Within rev-vdW-DF2, BI3 (space group #176) (at p = 8 GPa) is found to have a V/N of 26.7 Å3/atom. Within DFT-r2SCAN, Ga4NP3 (space group #156) is found to have a V/N of 18.0 Å3/atom. HfCuGa2 (space group Cmcm) (at 2 GPa) was studied in r²SCAN+D3(BJ), where its V/N equals 15.2 Å3/atom. Co2CuZr3 (space group #123) was studied in DFT-r2SCAN, where its V/N equals 16.3 Å3/atom. LaOSe2Te (space group #129) was studied in MACE-MPA-0 (machine-learned potential), where its V/N equals 24.1 Å3/atom. Within PET-OMAD-S (machine-learned potential), Cs2O3S (space group #164) is found to have a V/N of 23.0 Å3/atom. Y3CoInS7 (space group P63) was studied in DFT-PBEsol, where its V/N equals 20.0 Å3/atom. Within PET-MAD-S 1.6 (machine-learned potential), O6Pt3Tc (space group #65) (+1.5% biaxial strain parallel to (010)) (remark: doubtful: it relaxed to a cell whose proportions differ from the given one's by over 8%) is found to have a V/N of 11.5 Å3/atom. Ca8Co (space group #225) was studied in DFT-PBEsol, where its V/N equals 36.3 Å3/atom. Within MACE-MPA-0 (machine-learned potential), PdAuAg2In6 (space group P2) is found to have a V/N of 23.4 Å3/atom. Al2S2Se3Zn2 (space group #164) was studied in rev-vdW-DF2, where its V/N equals 21.4 Å3/atom. S3Sn2Te3Zr (space group #156) (uniaxial strain ε = +0.8% along [11-20]) was studied in rev-vdW-DF2, where its V/N equals 27.1 Å3/atom.